Simulation summary

## WSSe [R3m], atomically thin sheet, thickness of 2 layers
rSCAN results
remark: doubtful
IP: 4.46 eV

## alpha-quartz SiO2 [P3121], (0001) surface, 12.9 Å film
optB88-vdW results
IP: 8.62 eV
lab value: SiO2 (amorphous): ionisation energy = 9.4 eV